Calculated properties

| crystal | case | functional | remark | result |
|---|---|---|---|---|
| reaction Rh(CH2CHCHCH2)(Cp)* → Rh(CH2CHCHCH2)* + (Cp)* on Rh(111) precovered with 12.7 H per nm² | in-plane cell area 1.57 nm² | RPBE//rev-vdW-DF2 | an adsorbate's ring lies on the surface, and has nearly left its metal; an adsorbed state may be short-lived; the reactant is unbound in this method, so this means little | activation barrier from the adsorbed reactant 0.00 eV |
| CH3CH2I* → C2H5* + I* on Ru(0001) with 1.9 chd per nm² | 1.59 nm² cell, chd: 1,3-cyclohexadiene | optB88-vdW//rev-vdW-DF2 | the same calculation in rev-vdW-DF2 missed its lab check on clean surfaces' barriers; further bonds break past the saddle | activation barrier from the adsorbed reactant 0.17 eV; reverse activation barrier from the separately adsorbed products 1.59 eV |
| AlHI* → AlH* + I* on θ-CuAl2(101) (Al/Cu-terminated) | - | rev-vdW-DF2 | this method missed its lab check | activation barrier from the adsorbed reactant 0.18 eV |
| BH3* → BH2* + H* on Mo(110) already carrying 2.7 × 10¹⁴ N(CH3)2/cm² | in-plane cell area 1.12 nm² | rev-vdW-DF2 | this method missed its lab check on clean surfaces' barriers | activation barrier from the adsorbed reactant 0.29 eV; reverse activation barrier from the separately adsorbed products 0.56 eV; energy of the transition state less that on the clean surface, both relative to the gas -0.15 eV |
| formation of AlH(CH3)* and CH3* from AlH(CH3)2* on the Al/Ni-terminated (110) facet of NiAl already carrying 22.4 Ni adatoms per nm² | in-plane cell area 0.94 nm² | rev-vdW-DF2 | this method missed its lab check on clean surfaces' barriers; the surface itself rearranges; the program warned about an electronic state; the layer rearranges into a higher form than its reference, and a lower one may exist; an adsorbed state may be short-lived; it may split as it lands | activation barrier from the adsorbed reactant 0.29 eV |
| the reaction HI* → H* + I* on Ir(111) precovered with 5.8 I per nm² | 1.03 nm² cell | optB88-vdW//rev-vdW-DF2 | the same calculation in rev-vdW-DF2 missed its lab check on clean surfaces' barriers | activation barrier from the adsorbed reactant 0.16 eV; reverse activation barrier from the separately adsorbed products 1.04 eV |
| reaction NiCp(NO)* → Ni(NO)* + (Cp)* on Ni/Si-terminated NiSi(111) precovered with 5.2 CH3 per nm² | in-plane cell area 1.16 nm² | RPBE//rev-vdW-DF2 | the layer rearranges into a higher form than its reference, and a lower one may exist; an adsorbed state may be short-lived; a lower path may have been missed; the reactant is unbound in this method, so this means little | activation barrier from the adsorbed reactant 1.52 eV |
| CH* → C* + H* on Al/Ru-terminated RuAl(110) | - | optB88-vdW//rev-vdW-DF2 | the same calculation in rev-vdW-DF2 missed its lab check | activation barrier from the adsorbed reactant 1.00 eV |